BaZn2Bi2 (I4/mmm, No. 139) | revTPSS | electronic DOS in a window of about ±0.2 eV centered on the Fermi energy 0.259 states/eV per atom
LuMoN2 (R-3m, No. 166) | WC | electronic DOS in a window of about ±0.2 eV centered on the Fermi energy 0.405 states/eV per atom | ⟨v_F⟩ 4.412 10⁵ m/s
delta-Pd2Al3 (P-3m1) | HSE12 | electronic DOS in a window of about ±0.2 eV centered on the Fermi energy 0.182 states/eV per atom
BaYMn4P4 (P4/mmm) | LDA | electronic DOS in a window of about ±0.2 eV centered on the Fermi energy 0.878 states/eV per atom | spin polarization P close to the Fermi level -15.46 % | largest local magnetic moment (spin contribution) 0.413 μ_B
V6O (P-31m), on the lattice of Fe6O | HSE06 | electronic DOS in a window of about ±0.2 eV centered on the Fermi energy 0.941 states/eV per atom
PtPd2Au (P4/mmm, No. 123) | LDA | electronic DOS in a window of about ±0.2 eV centered on the Fermi energy 1.437 states/eV per atom | ⟨v_F⟩ 2.869 10⁵ m/s | G_VRH 58.40 GPa | VRH-averaged elastic modulus E 161.9 GPa | elastic constant C11 340.9 GPa | elastic constant C12 163.1 GPa
B2 InY (Pm-3m) | rev-vdW-DF2 | electronic DOS in a window of about ±0.2 eV centered on the Fermi energy 0.525 states/eV per atom | ⟨v_F⟩ 4.172 10⁵ m/s | G_VRH 21.75 GPa | VRH-averaged elastic modulus E 58.28 GPa | elastic constant C11 69.25 GPa | elastic constant C12 56.45 GPa
Pd5NiGe4 (Pm, No. 6), +0.75% uniaxial strain along [100] | HSE12s | electronic DOS in a window of about ±0.2 eV centered on the Fermi energy 0.149 states/eV per atom | E_strain 0.300 meV per atom | applied uniaxial stress (σ > 0 for tension) 0.843 GPa
Hf2GaC (R3m, No. 160), at 4 GPa | PBEsol (remark: doubtful: the average over energy may be far from the value at the Fermi level itself, and can even change the other way) | electronic DOS in a window of about ±0.2 eV centered on the Fermi energy 0.277 states/eV per atom
1T-PdSe2 (P-3m1, No. 164) | HSE06 | electronic DOS in a window of about ±0.2 eV centered on the Fermi energy 0.294 states/eV per atom | ⟨v_F⟩ 4.921 10⁵ m/s
Rh7Co (Fm-3m) | optB86b-vdW (remark: not the ground state) | electronic DOS in a window of about ±0.2 eV centered on the Fermi energy 1.399 states/eV per atom | spin polarization P close to the Fermi level 3.70 % | largest local magnetic moment (spin contribution) 1.876 μ_B
Cd2EuSb2 (P-3m1, No. 164) | r2SCAN | electronic DOS in a window of about ±0.2 eV centered on the Fermi energy 0.353 states/eV per atom | spin polarization P close to the Fermi level 93.43 % | largest local magnetic moment (spin contribution) 6.570 μ_B
Sc5RuAu4 (P4/mmm, No. 123) | r2SCAN | electronic DOS in a window of about ±0.2 eV centered on the Fermi energy 0.618 states/eV per atom
VRh (Cmmm), -2.25% uniaxial strain along [010] | LDA | electronic DOS in a window of about ±0.2 eV centered on the Fermi energy 0.857 states/eV per atom | ⟨v_F⟩ 2.636 10⁵ m/s
Sr2Pt3AuGa4 (P-4m2, No. 115), on the lattice of Sr2Pt3AuSn4 | r2SCAN (remark: doubtful) | electronic DOS in a window of about ±0.2 eV centered on the Fermi energy 0.452 states/eV per atom
Cr5PtPdNi3 (Amm2, No. 38) | r2SCAN (remark: doubtful) | electronic DOS in a window of about ±0.2 eV centered on the Fermi energy 0.879 states/eV per atom | spin polarization P close to the Fermi level 10.64 % | largest local magnetic moment (spin contribution) 3.132 μ_B
Mn3Sn (Pm-3m, No. 221) | PBEsol (remark: not the ground state) | electronic DOS in a window of about ±0.2 eV centered on the Fermi energy 1.401 states/eV per atom | ⟨v_F⟩ 1.720 10⁵ m/s | spin polarization P close to the Fermi level -2.31 % | G_VRH 40.55 GPa | VRH-averaged elastic modulus E 109.6 GPa | elastic constant C11 126.6 GPa
ordered PtNiGe0.5Si0.5 (P4mm, No. 99) | PBEsol | electronic DOS in a window of about ±0.2 eV centered on the Fermi energy 0.130 states/eV per atom | G_VRH 61.22 GPa | VRH-averaged elastic modulus E 168.1 GPa | elastic constant C11 278.7 GPa | elastic constant C12 192.4 GPa | elastic constant C13 171.1 GPa
TaRh3Co3Al (Amm2), +2.25% shear strain between [001] and [010] | TM | electronic DOS in a window of about ±0.2 eV centered on the Fermi energy 0.859 states/eV per atom
AuPbBi (P3m1), +2% biaxial strain in the (0001) plane | r2SCAN | electronic DOS in a window of about ±0.2 eV centered on the Fermi energy 0.374 states/eV per atom | ⟨v_F⟩ 7.966 10⁵ m/s | mean in-plane stress σ_∥ (positive = tensile) 0.561 GPa
MnAu2Ag6 (P-1, No. 2), +1% uniaxial strain along [100] | HSE06 | electronic DOS in a window of about ±0.2 eV centered on the Fermi energy 0.252 states/eV per atom | spin polarization P close to the Fermi level -7.39 % | largest local magnetic moment (spin contribution) 4.556 μ_B
InYPo2 (R-3m, No. 166) | PBEsol | electronic DOS in a window of about ±0.2 eV centered on the Fermi energy 0.130 states/eV per atom | G_VRH 20.27 GPa | VRH-averaged elastic modulus E 50.50 GPa | elastic constant C11 55.65 GPa | elastic constant C12 14.96 GPa | elastic constant C13 25.03 GPa
1T-TiSe2 | rev-vdW-DF2 | electronic DOS in a window of about ±0.2 eV centered on the Fermi energy 0.335 states/eV per atom | ⟨v_F⟩ 3.756 10⁵ m/s
Nb2Se (P4/nmm) | HSE06+D3(BJ) | electronic DOS in a window of about ±0.2 eV centered on the Fermi energy 0.437 states/eV per atom